formula & space group & system & functional & C$_Q$(²⁵Mg) [MHz] & Voronoi spin population of the atom [electrons] \\
\hline
MgO & Fm-3m & Na on Mg's site next to a vacancy of Mg, charge +1, spin 2, about C2v symmetry, nucleus: Mg with 6 O at 2.00 to 2.23 Å, 4.7 Å from the atom with the most spin, mean of 2 alike & DD-PBE0 on HSE06 geometries & 6.08 & 0.008 \\